Computed values

Crystal & Space group & Case & Method & Remark & Electron affinity [eV] \\
\hline
Mn2SeTe & R3m & (11-20) surface, 4.2 Å film & PBEsol & not the ground state & 4.33 \\